DFT results

bare Au(111), ordered monolayer of the thiol C12H26S (R-SH → RS* + ½ H2, R = dodecyl), 5.49 molecules per nm², 2 per cell / BEEF-vdW on rev-vdW-DF2 geometries (remark: not checked against measurements; without the herringbone reconstruction) / WF of the uncoated surface: 5.37 eV
pristine (110) facet of Mo, ordered monolayer of the carboxylic acid C19H38O2 (R-COOH → RCOO* + ½ H2, R = octadecyl), Γ = 4.77 molecules nm⁻², 1/cell / r2SCAN+rVV10 on rev-vdW-DF2 geometries (remark: not checked against measurements) / WF of the uncoated surface: 4.76 eV
pristine (0001) facet of Ru, ordered monolayer of the phosphonic acid C8H19O3P (R-PO(OH)2 → RPO3* + H2, R = octyl), Γ = 3.17 molecules nm⁻², 1/cell / optB88-vdW on rev-vdW-DF2 geometries (remark: not checked against measurements; noisy by about 0.05 eV) / WF of the uncoated surface: 5.32 eV
bare Cu(111), ordered monolayer of the amine C4H11N (R-NH2 → RNH2*, R = butyl), 5.21 molecules per nm², 2 per cell / rev-vdW-DF2 (remark: not checked against measurements) / WF of the uncoated surface: 5.07 eV
clean TiN(100), ordered monolayer of the phosphonic acid C8H19O3P (R-PO(OH)2 → RPO3H* + ½ H2, R = octyl), Γ = 3.74 molecules nm⁻², 1/cell / optB88-vdW on rev-vdW-DF2 geometries (remark: not checked against measurements; noisy by about 0.05 eV) / WF of the uncoated surface: 3.20 eV
pristine (0001) facet of Co, ordered monolayer of the amine C6H7N (R-NH2 → RNH2*, R = phenyl), Γ = 3.17 molecules nm⁻², 1/cell / optB88-vdW on rev-vdW-DF2 geometries (remark: not checked against measurements; noisy by about 0.05 eV) / WF of the uncoated surface: 5.24 eV
pristine (111) facet of Ir, ordered monolayer of the phosphonic acid C12H27O3P (R-PO(OH)2 → RPO3H* + ½ H2, R = dodecyl), Γ = 5.24 molecules nm⁻², 1/cell / optB88-vdW on rev-vdW-DF2 geometries (remark: not checked against measurements; noisy by about 0.05 eV) / WF of the uncoated surface: 5.77 eV
bare W(110), ordered monolayer of the carboxylic acid C9H18O2 (R-COOH → RCOO* + ½ H2, R = octyl), 4.04 molecules per nm², 2 per cell / rev-vdW-DF2 (remark: not checked against measurements) / WF of the uncoated surface: 5.07 eV
pristine (110) facet of Ta, ordered monolayer of the phosphonic acid C12H27O3P (R-PO(OH)2 → RPO3H* + ½ H2, R = dodecyl), Γ = 4.35 molecules nm⁻², 1/cell / optB88-vdW on rev-vdW-DF2 geometries (remark: not checked against measurements; noisy by about 0.05 eV) / WF of the uncoated surface: 4.99 eV
pristine (111) facet of Ag, ordered monolayer of the thiol C12H10S (R-SH → RS* + ½ H2, R = biphenyl-4-yl), Γ = 4.63 molecules nm⁻², 2/cell / BEEF-vdW on rev-vdW-DF2 geometries (remark: not checked against measurements) / WF of the uncoated surface: 4.63 eV
bare Ni(111), ordered monolayer of the thiol C2H6S (R-SH → RS* + ½ H2, R = ethyl), 3.85 molecules per nm², 1 per cell / optB88-vdW on rev-vdW-DF2 geometries (remark: not checked against measurements; noisy by about 0.05 eV) / WF of the uncoated surface: 5.39 eV